With r2SCAN+U, we obtain for the (010) surface plane of monoclinic Ba₂CoSi₂O₇ (top layer 2 Ba, then 2 O) a γ_surf of 0.8 J/m².
With HSE06, we obtain for Ti on Zr's site next to a vacancy of Zr in monoclinic ZrO2 (space group P21/c) (remark: the host may rearrange around Ti_Zr–v_Zr(-2); Ti_Zr–v_Zr can rearrange into a lower defect; the host may rearrange around v_Zr(-2); v_Zr can rearrange into a lower defect) an Eb (positive = bound) for (Ti_Zr-Vac_Zr)²⁻ from Ti_Zr⁰ + Vac_Zr²⁻ of 0.62 eV.
Calculations on Zr vacancy in 1T-ZrSe2 (space group P-3m1) (in the growth that favours it most) with r2SCAN+rVV10 with HSE06 band edges yield a formation energy for EF in the middle of the band gap of 2.55 eV.
With r2SCAN with HSE06 band edges, we obtain for F at the S position (FS) in Ag₂CdSiSe₂S₂ (space group C2) (under the most favorable growth conditions for the defect) a formation energy for EF in the middle of the band gap of 1.15 eV.
With r2SCAN+rVV10, we obtain for the (001) surface plane of Tl₂Cu₂Hf₃Se₈ (thallium copper hafnium selenide) (space group C2/m) (top layer Se, then Hf and Se) a surface relaxation Δz of the outer Se atoms (relative to the slab center, outward positive) of 0.27 angstrom.
With HSE06, we obtain for a random alloy of Mo0.103W0.897S2 (space group R3m) a band gap from the valence band maximum to the conduction band edge near k = (0.33, 0.33, 0) of 1.60 eV.
With HSE06, we obtain for the (310) surface plane of MgFe₂O₄ (magnesium ferrite) (space group Fd-3m) (top layer half a layer of FeO₂, then O, from the bulk band edges) an electron affinity χ of 4.0 eV.
With r2SCAN with HSE06 band edges, we obtain for Ag vacancy in Ba4AgAuO6 (space group Cmcm) (remark: further charges may be stable) a number of singly occupied orbitals in the 0 charge state of 1 and a number of singly occupied orbitals in the -1 charge state of 0.00.
With HSE06, we obtain for Ag₂HfTe₃ (silver hafnium telluride) (space group P2₁/m) a computed 1L band gap of 0.75 eV.
Calculations on a Se vacancy defect (VSe) in Ag₂HgSnSe₃S (space group Cm) (Wyckoff position 2a at (0.65, 0, 0.22), chemical potentials most favourable to the defect) with r2SCAN+rVV10 with HSE06 band edges (remark: further charges may be stable) yield a formation energy for EF in the middle of the band gap of 1.39 eV.
With r2SCAN, we obtain for the (100) surface plane of CoPSe (cobalt phosphoselenide) (space group Pbca) (top layer PSe, then Co, from the bulk band edges) an ionisation energy of 5.5 eV.
With r2SCAN, we obtain for the (01-12) surface plane of Mg₃WO₆ (magnesium tungsten oxide) (space group R-3) (top layer MgO₂, then Mg) a scalar surface stress ½ Tr f (positive if tensile) of -1.5 N/m.
Calculations on an Ag vacancy defect (VAg) in AgZnGaS₃ (silver zinc gallium sulfide) (space group Cm) (under the most favorable growth conditions for the defect) with r2SCAN with HSE06 band edges (remark: further charges may be stable) yield a formation energy for EF in the middle of the band gap of 0.09 eV.
Calculations on Zn vacancy in CdZnGe2P4 (space group I-4) with r2SCAN with HSE06 band edges (remark: further charges may be stable) yield a ZPL position for electron capture by a center of charge +1 of 1.39 eV, a lattice reorganization energy λ (e⁻ capture, initial q = +1) of 0.18 eV, a mean phonon energy of the q → q − 1 electron-capture transition with q = +1 of 28 meV, a lower-bound Huang-Rhys factor for capture of an electron by the defect with charge +1 of 6.6, a classical nonradiative multiphonon (NMP) barrier for electron capture in charge state +1 of 1.99 eV and an emission peak energy for radiative electron capture in charge state +1 of 1.21 eV.
With r2SCAN, we obtain for the (110) surface plane of MgSi₂₃ (magnesium silicide) (space group Pm-3n) (top layer 2 Si, then 2 Si, Si and Si and, on the other side, top layer Si, then Si and 2 Si) a surface energy averaged over both terminations of 1.16 J/m² and an azimuthally averaged mean surface stress (tensile > 0) of -0.6 N/m.
With r2SCAN, we obtain for the (10-14) surface plane of AgInS₂ (silver indium sulfide) (space group R-3m) (top layer AgInS₂, then AgInS₂) a scalar surface stress ½ Tr f (positive if tensile) of 1.4 N/m.
With r2SCAN, we obtain for a dilute B solute on Ge's site in ThRh2Ge2 (space group I4/mmm) a solution energy referenced to the solute chemical potential at saturation of 0.71 eV and a volume change of -7.1 Å³ per solute atom.
Calculations on the (110) surface plane of KMnHP₃O₁₀ (space group C2/c) (top layer half a layer of MnH, then K) with r2SCAN+U yield an on-site magnetic moment μ of the outermost Mn atoms of 3.92 Bohr magnetons.
Calculations on the (001) surface of NiRh4Al3 (space group P4/mmm) (ending in 2 Rh over 2 Al) with r2SCAN yield an E_vac − EF of 4.2 eV.
With HSE06, we obtain for Ni at the Mg position (NiMg) in MgCdTe₂ (magnesium cadmium telluride) (space group P3m1) an ε(0/-) − Ev of 1.38 eV and an Ec − ε(0/-) of 0.85 eV.
With r2SCAN with HSE06 band edges, we obtain for interstitial O in K2TiO3 (space group Cmcm) (remark: further charges may be stable) an ε(0/-) − Ev of 2.98 eV, an Ec − ε(0/-) of 2.21 eV, an ε(-/2-) − Ev of 3.11 eV and an Ec − ε(-/2-) of 2.08 eV.
With r2SCAN+rVV10 with HSE06 band edges, we obtain for an Ag vacancy defect (VAg) in AgZn₂AlTe₄ (silver zinc aluminum telluride) (space group I-42m) (under the most favorable growth conditions for the defect) a formation energy at the VBM for charge state 0 of 0.86 eV and a formation energy at the VBM for charge state -1 of 0.92 eV.
Calculations on the N self-interstitial (Nᵢ) in Hf₂(CN₂)N₂ (space group P-3m1) with HSE06 (remark: further charges may be stable) yield an ε(2-/3-) − Ev of 2.59 eV and an Ec − ε(2-/3-) of 0.95 eV.
With r2SCAN+rVV10, we obtain for Cu(IO₃)₂ (copper(II) iodate) (space group P2₁/m) a monolayer EA of 4.75 eV, a M_tot (monolayer) of 1 μB per formula unit, a monolayer thickness excluding van der Waals radii of 6.62 angstrom, a centre-to-centre layer separation in the crystal of 8.15 angstrom and a closest interlayer contact distance of 2.89 angstrom.